Compound  Symmetry  Case  Functional  Work function [eV]
Tc5Si  C2/m  (101) surface  r2SCAN meta-GGA  4.8
Sc6SeS5  C2/m  (10-1) surface  r2SCAN meta-GGA  2.7
(101̄1)-oriented Mn₂Fe₅Al surface  #166  -  r2SCAN meta-GGA  4.0
(011̄5)-oriented Sc₄TeS₂ surface  #166  -  r²SCAN+rVV10  3.2
Ta3N  P6322  (20-21) surface  r2SCAN meta-GGA  3.7
(101̄1)-oriented Hf₃O surface  #167  -  DFT (PBEsol)  3.3
(1 1 2)-oriented Ti₅Sn₂ surface  #12  -  r2SCAN meta-GGA  4.2
(1 1 3)-oriented Y₂CoAl₈ surface  #123  treated as non-magnetic  r2SCAN meta-GGA  4.2
In2VO5  Pnma  (101) surface  r2SCAN meta-GGA  4.4
(0 4 1)-oriented La₂Pt₄Cu₃ surface  #64  -  r2SCAN meta-GGA  3.7
Sc4GeTe3  R-3m  (01-15) surface  r²SCAN+rVV10  3.8
TaGeSi  P3212  (11-21) surface  r2SCAN meta-GGA  4.4
ScHf5  P-62m  (30-31) surface  r2SCAN meta-GGA  3.3
(1 0 3)-oriented HfTi₂N₂ surface  #71  -  r2SCAN meta-GGA  3.2
(0 0 1)-oriented Ca₃Au₂Bi surface  #62  -  r²SCAN+rVV10  3.4
(1 0 1)-oriented La₂Rh₂Sn surface  #15  -  r2SCAN meta-GGA  3.3
(101̄0)-oriented ZrNiIr surface  #194  treated as non-magnetic  r2SCAN meta-GGA  3.3
(0 1 0)-oriented Th₅SiS₄ surface  #71  -  r2SCAN meta-GGA  2.5
(101̄3)-oriented BaAgZn surface  #194  -  r2SCAN meta-GGA  2.6
(0001)-oriented La₆ZrO₁₂ surface  #148  -  r2SCAN meta-GGA  5.7
(1 0 2)-oriented Lu₆Te₂S surface  #14  -  r2SCAN meta-GGA  3.4
(101̄0)-oriented Sc₅Pb₃ surface  #193  -  r2SCAN meta-GGA  4.6
(1 1 0)-oriented Ni₃RhSi₄ surface  #11  treated as non-magnetic  r2SCAN meta-GGA  4.7
Fe3Al2Si4  Cmcm  (010) surface, no spin  r2SCAN meta-GGA  3.9